{"compound": "cubic NbLaCa2O6", "space_group": "Fm-3m, #225", "method": "PBEsol", "remark": "doubtful", "hole effective mass (harmonic mean over directions) [m_0]": 0.739}
{"compound": "tetragonal VTaSc2O8", "space_group": "I-4, #82", "system": "biaxially strained by -1% in the (001) plane", "method": "B3LYP", "calculated direct band gap [eV]": 4.393}
{"compound": "trigonal MoNbSe3S", "space_group": "P3m1, #156", "system": "biaxially strained by -1.5% in the (0001) plane", "method": "PBE+D3(BJ)", "volume [Å3/atom]": 19.3}
{"compound": "orthorhombic GeMoO5", "space_group": "Pmn21, #31", "method": "PET-OMat-S (machine-learned potential)", "K0 [GPa]": 155}
{"compound": "trigonal Ta2SSe3", "space_group": "P3m1, #156", "method": "PET-OMat-S (machine-learned potential)", "remark": "doubtful: it includes the strain energy of another functional's geometry", "enthalpy of formation [eV atom⁻¹]": -0.85}
{"compound": "cubic perovskite BaGeO3", "space_group": "Pm-3m", "system": "started as Pm-3m", "method": "PBEsol", "calculated E_gap [eV]": 0.00}
{"compound": "cubic Mg3Zr", "space_group": "Pm-3m, #221", "method": "PBE", "mass per unit volume [g/cm3]": 3.079, "average nearest-neighbor distance ⟨dNN⟩ [Å]": 3.151, "unit-cell parameter a [Å]": 4.457, "⟨dNN⟩ (Mg site, 12-fold coordination) [Å]": 3.151}
{"compound": "FeSi-type cobalt monosilicide", "system": "-1% axial strain in the [001] direction", "method": "GFN1-xTB (tight binding)", "energy difference ΔE with respect to the unstrained lattice [meV atom⁻¹]": 0.890, "uniaxial stress (tension positive) [GPa]": -2.528}
{"compound": "WC-type molybdenum mononitride", "space_group": "P-6m2, #187", "system": "biaxially strained by -3% in the (10-10) plane", "method": "PBEsol", "mean density of states in a window of roughly ±0.2 eV centred on EF [states/eV per atom]": 0.503, "mean Fermi speed [10⁵ m/s]": 6.560, "energy difference ΔE with respect to the unstrained lattice [meV atom⁻¹]": 47.71, "mean biaxial stress (tension positive) [GPa]": -26.89}
{"compound": "trigonal AgSbSe2 (silver antimony selenide)", "space_group": "P3m1, #156", "method": "AM05", "calculated direct band gap [eV]": 0.507}
{"compound": "orthorhombic CoMnF2Cl2", "space_group": "Cmmm, #65", "method": "MACE-MPA-0 (machine-learned potential)", "isotropic shear modulus μ (Hill approximation) [GPa]": 31.04, "VRH Young's modulus [GPa]": 81.51}
{"compound": "rhombohedral CdBaC2O6", "space_group": "R-3m, #166", "method": "PBEsol", "me* [m_0]": 0.64}
{"compound": "Sr2Zn3As2O2", "space_group": "I4/mmm", "method": "HSE06", "calculated E_gap [eV]": 1.51}
{"compound": "Cd3ZnSe4", "space_group": "P21", "method": "r2SCAN", "enthalpy of formation [eV atom⁻¹]": -0.77}
{"compound": "rhombohedral Ga4InPSb4", "space_group": "R3m, #160", "system": "biaxially strained by +3% in the (10-10) plane", "method": "revTPSS", "mean density of states in a window of roughly ±0.2 eV centred on EF [states/eV per atom]": 0.076}
{"compound": "trigonal W2HfN3", "space_group": "P-3m1, #164", "method": "revPBE", "mean density of states in a window of roughly ±0.2 eV centred on EF [states/eV per atom]": 0.413}